Calculated properties

| Compound | Space group | System | Functional | Result |
|---|---|---|---|---|
| low cristobalite (silica) | - | (100) surface, 12.6 Å film | DFT-PBEsol | nearest-neighbor distance averaged over all atoms 1.589 angstrom; film thickness t from the outermost nuclear positions 11.20 angstrom; smallest interatomic separation 1.529 angstrom |
| ordered In₀.₇₅Ga₀.₂₅Se | Cm, no. 8 | isolated sheet, 2 layers | PBE+D3(BJ) | nearest-neighbor distance averaged over all atoms 2.587 angstrom; separation of the outermost nuclei along the surface normal 13.61 angstrom; avg. interlayer spacing 8.253 angstrom |
| (010)-oriented ordered In₀.₈Al₀.₂Sb surface | Cm, no. 8 | 4.6 Å film | DFT (r2SCAN) | nearest-neighbor distance averaged over all atoms 2.730 angstrom; film thickness t from the outermost nuclear positions 3.108 angstrom; smallest interatomic separation 2.619 angstrom |
| (112̄0)-oriented Ga₃AsSb₂ surface | P3m1, no. 156 | 6.4 Å film | DFT-PBE | nearest-neighbor distance averaged over all atoms 2.585 angstrom; film thickness t from the outermost nuclear positions 4.960 angstrom; smallest interatomic separation 2.465 angstrom |
| (010)-oriented GeSiN₂O surface | Cc, no. 9 | 5.6 Å film | DFT (LDA) | nearest-neighbor distance averaged over all atoms 1.673 angstrom; film thickness t from the outermost nuclear positions 4.285 angstrom; smallest interatomic separation 1.617 angstrom |
| (001)-oriented α-molybdenum disilicide surface | - | 15.6 Å film | DFT-PBEsol | nearest-neighbor distance averaged over all atoms 2.559 angstrom; film thickness t from the outermost nuclear positions 14.15 angstrom; smallest interatomic separation 2.503 angstrom |
| (112̄0)-oriented Ag₂PdSn surface | P3m1, no. 156 | 9.2 Å film | DFT-PBEsol | nearest-neighbor distance averaged over all atoms 2.684 angstrom; film thickness t from the outermost nuclear positions 8.576 angstrom; smallest interatomic separation 2.589 angstrom |
| (101̄0)-oriented TiNbRu₄Al₂ surface | R3̄m, no. 166 | 6.2 Å film | DFT-PBEsol | nearest-neighbor distance averaged over all atoms 2.498 angstrom; film thickness t from the outermost nuclear positions 5.052 angstrom; smallest interatomic separation 2.370 angstrom |
| 6H-ZnS | P63mc | (10-10) surface, 11.1 Å film | DFT-PBE | nearest-neighbor distance averaged over all atoms 2.267 angstrom; film thickness t from the outermost nuclear positions 10.49 angstrom; smallest interatomic separation 2.103 angstrom |
| (112̄0)-oriented sodium chromium disulfide surface | P3̄m1, no. 164 | 5.3 Å film | DFT-PBEsol | nearest-neighbor distance averaged over all atoms 2.357 angstrom; film thickness t from the outermost nuclear positions 3.970 angstrom; smallest interatomic separation 2.209 angstrom |
| (100)-oriented MnGaSn surface | P4/nmm, no. 129 | 6.1 Å film | DFT (LDA) | nearest-neighbor distance averaged over all atoms 2.521 angstrom; film thickness t from the outermost nuclear positions 4.572 angstrom; smallest interatomic separation 2.417 angstrom |
| (001)-oriented Th₂CeO₆ surface | Immm, no. 71 | 5.8 Å film | DFT (r2SCAN) | nearest-neighbor distance averaged over all atoms 2.326 angstrom; film thickness t from the outermost nuclear positions 3.728 angstrom; smallest interatomic separation 2.280 angstrom |
| (112̄0)-oriented diniobium carbide surface | P3̄m1, no. 164 | 7.8 Å film | DFT-PBE | nearest-neighbor distance averaged over all atoms 2.119 angstrom; film thickness t from the outermost nuclear positions 6.095 angstrom; smallest interatomic separation 2.084 angstrom |
| 3R-niobium diselenide | - | isolated sheet, 1 layer | PBE+D3(BJ) | nearest-neighbor distance averaged over all atoms 2.599 angstrom; separation of the outermost nuclei along the surface normal 3.366 angstrom; unit-cell parameter a 3.430 angstrom |
| (010)-oriented PtPdSe₂S₂ surface | P2₁/c, no. 14 | 11.1 Å film | DFT (LDA) | nearest-neighbor distance averaged over all atoms 2.274 angstrom; film thickness t from the outermost nuclear positions 9.405 angstrom; smallest interatomic separation 2.134 angstrom |
| (100)-oriented LiBeAs surface | P4/nmm, no. 129 | 3.7 Å film | DFT-PBEsol | nearest-neighbor distance averaged over all atoms 2.293 angstrom; film thickness t from the outermost nuclear positions 1.873 angstrom; smallest interatomic separation 2.209 angstrom |